Calculated properties

Compound; Space group; Case; Method; Remark; Result
pristine MgO(100); -; "N atom (in a molecule with no bond to the surface; bonded to H and 2 Si) of intact adsorbed SiMe3(NHSiMe3), adsorbate coverage of 0.71 per nm²"; r²SCAN ΔSCF on r²SCAN+rVV10 geometries; not checked against measurements; "N 1s XPS binding-energy shift relative to N bonded to H and 2 Si in SiMe3(NHSiMe3) vapour -0.41 eV; initial-state part of the N 1s shift (relative to N bonded to H and 2 Si in gaseous SiMe3(NHSiMe3)) 0.28 eV; final-state (screening) part of the N 1s shift (relative to N bonded to H and 2 Si in gaseous SiMe3(NHSiMe3)) -0.69 eV"
polar orthorhombic (Pca21) Hf0.5Zr0.5O2 with Sr on 3.12% of the cation sites and compensating vacancies on 1.56% of the O sites; -; clamped to the polar phase's (001) plane at -2% biaxial strain, in its own lowest orientation, one quasi-random Zr16Hf15SrO63 cell; HSE06 on r²SCAN+rVV10 geometries; not checked against measurements; calculated E_gap (counting any defect levels) 5.2 eV
Mo(110)-(2×1)-O surface, 0.5 ML O in threefold hollows; -; gain peak (mostly the scissor of NH2 bonded to Mo and N) in the infrared difference spectrum (after less before, reacting groups only, field normal to the surface, 20 cm-1 line width) of the step N2H4 → NHNH2* + H* (N2H4 dissociates at a bond to H), cell area 1.1 nm²; r²SCAN+rVV10; "such values missed their lab check in r2SCAN+rVV10; the product may have lower forms"; harm. freq. 1607 cm⁻¹
(110) silicon with HfO2 over an interlayer of SiO2; -; "O atom (bonded to 1 Si at 1.62 Å and 1 Hf at 1.95 Å with an angle of 144°; 4.9 Å from the defect's centre; 2.0 Å into the amorphous SiO2 from the SiO2/HfO2 interface nearest the channel's upper face) at an O vacancy (charge 0; 0.6 Å into the amorphous SiO2 from the SiO2/HfO2 interface nearest the channel's upper face) in a stack"; r²SCAN ΔSCF on HSE06 geometries; "atoms' shifts narrowly missed their lab check; one small model of the interface"; O 1s core-level shift relative to the same atom in the defect-free structure -0.09 eV
hydroxylated monoclinic HfO2(-111), with 2.3 terminal OH and 2.3 bridging OH per nm²; -; reaction O-H* + GeF4 → O-GeF3* + HF (first ligand exchange), 1.31 nm² supercell; r²SCAN+rVV10; "not checked against measurements; other bonds change too"; energy change on reactant adsorption (adsorbed minus separated) -3.27 eV
reaction SiH2Cl2* → SiHCl2* + H* on Si-terminated MnP-type RhSi(011) (axes b < a < c) precovered with 8.8 Cl per nm²; -; surface cell area 1.58 nm²; r²SCAN+rVV10//rev-vdW-DF2; "the same calculation in rev-vdW-DF2 missed its lab check on clean surfaces' barriers; it binds differently on the clean surface"; change in transition-state energy from the clean surface, with both energies relative to the gas 1.09 eV
otherwise H-passivated Si(001)-(2×1) surface; -; "band of the Si-C stretch of CH bonded to C and Si (mixed with the motion of the slab's own bonds; 2 modes per cell) at the reacting site after the step C2H2(g) → C2H2* (at the two atoms of one dimer (bare Si and bare Si)), cell area 2.4 nm²"; r²SCAN+rVV10; the product may have lower forms; "harmonic frequency ω seen with the IR field perpendicular to the surface plane 694 cm⁻¹; infrared absorption wavenumber (harmonic approx., in-plane field) 714 cm⁻¹"
bare Ir(111); -; I atom (bonded to Ti, and to Ir of the surface) of intact adsorbed TiI4, coverage 0.98 per nm²; r²SCAN ΔSCF on r²SCAN+rVV10 geometries; "its lab check passed, but had no case like this; partly dissociated, with a bond stretched by over 18%; at best metastable, as a reacted form is lower"; I 3d5/2 binding energy (referenced to the Fermi level, calibrated to one measured line) 619.45 eV
non-crystalline In–Ga–Zn oxide with [In]:[Ga]:[Zn] = 1:1:2; -; "O atom (bonded to 1 In and 2 Ga; 3.57 Å from the defect) at an O vacancy with one H 2.4 Å away (charge -1; as H on metal; the missing O was bonded to 1 In, 1 Ga and 2 Zn; the metals nearest to the vacant site are Zn at 1.5 Å, Zn at 1.6 Å, In at 2.0 Å, Ga at 3.0 Å and Ga at 3.6 Å)"; HSE06 on r²SCAN geometries; "such values missed their lab check; a learned potential made the glass; it may ionize in a larger cell; metals trap two of the electrons, and in HSE06 such forms are almost never as stable as charge +1; includes a lasting rearrangement of the glass"; ¹⁷O quadrupole coupling constant (C_Q) 4.32 MHz
cadmium telluride (CdTe); F-43m; H interstitial at the Te-core 30° Shockley partial dislocation, b = 1/6⟨112⟩, ξ ∥ ⟨110⟩, slip plane (111), lowest-energy core configuration found, one defect every 18.5 Å along the line; HSE06 on r²SCAN geometries; "the same calculation in r2SCAN missed its lab check in Si; includes the potential of a charged line, which depends on the cell"; "E_b to the dislocation (E_b > 0 attractive), E_F − E_VBM = 0.82 eV 1.23 eV; E_b to the dislocation (E_b > 0 attractive), E_F − E_VBM = 1.46 eV 0.99 eV"
third intermediate in the aqueous cleavage of the Si-O bond of Si(OH)3-OH by water (helped by HF); -; "3 further explicit waters, etchant at 1 mol/L, associative path; at this point: adduct"; ωB97M-V/SMD//B3LYP-D4; -; "Wiberg bond index of the Si–O bond to the leaving group 0.32; intrinsic atomic orbital (IAO) charge on the Si center 1.89 e; net atomic charge of the leaving O from IAO population analysis -0.71 e"
gaseous Rh(hfac); -; name: (hexafluoroacetylacetonato)rhodium; G0W0@ωB97X-D3(BJ)//ωB97X-D3(BJ); "not checked against measurements; a ground state's spin is unsure"; "binding energy of occupied level 13 counted down from the HOMO, degenerate levels counted once 14.0 eV; binding energy of occupied level 14 counted down from the HOMO, degenerate levels counted once 14.6 eV; binding energy of occupied level 15 counted down from the HOMO, degenerate levels counted once 14.9 eV; binding energy of occupied level 16 counted down from the HOMO, degenerate levels counted once 15.3 eV; binding energy of occupied level 17 counted down from the HOMO, degenerate levels counted once 15.8 eV; binding energy of occupied level 18 counted down from the HOMO, degenerate levels counted once 15.9 eV"
elementary step RuCl4* → RuCl3* + Cl* on RuAl(100) (Al termination) with CH3 pre-adsorbed at 6.5 per nm²; -; surface cell area 1.07 nm²; harmonic transition-state theory on RPBE//rev-vdW-DF2; "the layer rearranges into a higher form than its reference, and a lower one may exist; may be too fast, as any rise to the separated fragments isn't counted"; "log10 k_f(200 °C) in s⁻¹ 10.8; log10 k_f(300 °C) in s⁻¹ 11.2; log10 k_f(400 °C) in s⁻¹ 11.4; log10 of the unblocked reaction probability per gas-surface encounter at 300 °C (no blocking by the layer) -9.2"
amorphous SiOCN with 11% H (modelled as Si40O40N18C10H14); -; reaction Si-C + HCl → Si-Cl + H-C of one molecule with one Si-C bond, at one 2.03 Å bond picked for a low transition state, with the attacked Si bonded to 1 O, 1 N and 2 C, and the leaving C to 4 Si at angles of 99°, 115° and 116° to the bond, at the transition state; r²SCAN+rVV10; "the glass is a bond-switching model; the highest of 2 saddles"; "imaginary frequency ν‡ with the rest of the glass network frozen 725 cm⁻¹; Si–C distance (attacked atom to leaving atom) 2.28 Å; d(Si–Cl) between the attacked atom and the Cl from the molecule 3.18 Å; Cl(molecule)–H(transferred) distance 1.77 Å; C(leaving)–H(transferred) distance 1.34 Å"
amorphous In-Zn oxide (In:Zn = 1:2); -; "Zn atom (with a share of the trapped electrons; neighbours O at 1.92 and 1.98 Å; nearest metal Zn at 2.40 Å; 2.07 Å from the defect) at an O vacancy holding one H (charge -1; as H on metal; the missing O was bonded to 1 In and 3 Zn; nearest metals Zn at 1.9 Å, Zn at 2.1 Å, In at 2.3 Å, Zn at 2.4 Å and Zn at 2.8 Å)"; HSE06 on r²SCAN geometries; "such values missed their lab check; a learned potential made the glass; it may ionize in a larger cell; metals trap two of the electrons, and in HSE06 such forms are almost never as stable as charge +1"; "nuclear quadrupole coupling constant C_Q of ⁶⁷Zn 45.9 MHz; electric-field-gradient (EFG) asymmetry η 0.34"
Mo3Al; Pm-3n; Ge diffusing by the vacancy mechanism, starting from an Ge_Mo–V_Mo pair, whose minimum-energy arrangement puts Ge on the Al sublattice; optB86b-vdW on r²SCAN geometries; "not checked against measurements; an upper bound; activation energies built on it missed their lab check"; "activation energy for migration in three dimensions 3.06 eV; highest saddle-point energy for solute jumps, relative to the most stable solute–vacancy pair 1.92 eV"
the reactant complex of the gas-phase protolysis MoO2(acac)2 + CH3CH(CH3)OH → MoO2(CH3CH(CH3)O)(acac) + Hacac; -; "singlet; Hacac: acetylacetone (enol), acac: acetylacetonate"; PBE0-D3(BJ)//ωB97X-D3(BJ); not checked against measurements; enthalpy minus the summed enthalpies of the isolated reactants, all at 298 K -39.9 kJ mol⁻¹
shorted Hf0.5Zr0.5O2-based FeCAP (Pca21 phase, (111) orientation) with Pt(111) electrodes; -; 6 cation planes thick, ordered alloy, fcc Pt strained to fit the film, abrupt single-domain model, polarization counted from cubic fluorite, with 1/2 H added for each outermost cation at its top interface, polarized away from the top interface; LDA on r²SCAN+rVV10 geometries; not checked against measurements; E_z in the film (+z along the out-of-plane polarization) 1.6 MV/cm
SiMe3Cl adsorbed on amorphous Ta2O5 with 4.7 OH per nm²; -; coverage 0.79 per nm², intact; rev-vdW-DF2//r²SCAN+rVV10; "not checked against measurements; one small patch, and a learned potential made the glass; the surface is metastable, as it has a lower form; at best metastable, as a reacted form is lower in r2SCAN+rVV10"; E_ads (negative for stable adsorption) -0.71 eV
N vacancy near the amorphous Al2O3/amorphous Si3N4 interface; -; distance to interface 2 = 3.1 Å, in a-Si3N4, Si coordination number 3; hybrid DFT (HSE06); "one site in one model; not converged with the cell's size; this method missed its lab check; includes rebonding"; 1D configuration coordinate offset ΔQ, charge states +1/-1 10.6 amu^½ Å
gaseous SbH2(NH2); -; name: amidodihydridoantimony; binary-encounter-Bethe (BEB) theory on G0W0 levels//ωB97X-D3(BJ); not checked against measurements; electron kinetic energy at the ionisation cross-section peak (E_peak) 62 eV
dimolybdenum carbide (Mo2C); Pbcn; one S atom captured by the C monovacancy; PBEsol on rescaled r²SCAN geometries; "not checked against measurements; the lowest interstitial has a host atom off its site, which may take a high barrier to reach; in the undisturbed crystal it would dissolve less, bind to vacancies more strongly and perhaps move faster"; "common logarithm of the vacancy content per matrix atom that puts half of the S in S–vacancy complexes at 100 °C -27.5; common logarithm of the vacancy content per matrix atom that puts half of the S in S–vacancy complexes at 400 °C -15.2; common logarithm of the vacancy content per matrix atom that puts half of the S in S–vacancy complexes at 800 °C -9.4"
aqueous cleavage of the Ti-N bond of Ti(OOH)(OH)2-NHTi(OH)3 (a cluster model of titanium nitride in peroxide) by water; -; hydrolyzed in pure water, 3 more waters included explicitly; PBE0-D3(BJ)/SMD//B3LYP-D4; "this method missed its lab check; the metal has fewer neighbors than in many solids, so may react far more easily than its film; the metal may hold too few waters; ωB97M-V's barriers on metals are below measured ones; forms with a further bridge, which can be much lower, were left out"; "Δ‡G at 25 °C (greatest increase from the reactants or any preceding local minimum) 16.4 kJ mol⁻¹; log10 of the per-bond transition state theory rate in s⁻¹ at 25 °C in pure H2O 9.9"
OH-covered a-SiO2 with 4.1 OH sites per nm²; -; reaction O-H* + SiMe4 → O-SiMe3* + CH4 (first ligand exchange), 1.45 nm² supercell; transition-state theory on HSE06-D3(BJ)//r²SCAN+rVV10 with a CCSD(T) cluster correction; "r2SCAN+rVV10 missed its lab check on barriers; one patch of a glass that a learned potential made; the reference surface relaxed to a lower form"; "log10 reaction rate (s⁻¹ per free site, from the gas, 1 Torr, 100 °C) -13.7; log10 reaction rate (s⁻¹ per free site, from the gas, 1 Torr, 200 °C) -10.4; log10 reaction rate (s⁻¹ per free site, from the gas, 1 Torr, 300 °C) -8.2; log10 reaction rate (s⁻¹ per free site, from the gas, 1 Torr, 400 °C) -6.7; base-10 log of the elementary-step rate constant, in s⁻¹, from the adsorbed initial state at 100 °C -10.4; base-10 log of the elementary-step rate constant, in s⁻¹, from the adsorbed initial state at 200 °C -5.4"